Simulation summary

## cubic intermetallic BaAg4La in F-43m
DFT-PBEsol results
remark: doubtful
electron-phonon resistivity at 300 K: 238.7 μΩ-cm